crystal & space group & case & theory & result \\
\hline
BaSr$_{2}$Sc$_{2}$O$_{6}$ & I4/mmm, tetragonal & - & HSE & lattice constant a 4.092 Å; lattice constant c 20.66 Å; density 4.787 g/cm³; mean distance to the nearest neighbour 2.145 Å; shortest distance between two atoms 1.929 Å \\
Nb$_{3}$Zn & Pm$\bar{3}$n, cubic & substitutional gallium on the zinc site (Ga$_{\mathrm{Zn}}$), sublattice concentration 1/8 & r²SCAN & lattice constant a 5.150 Å; mean distance from the doped site to its 12 nearest neighbours 2.873 Å; change in volume per atom 0.137 % \\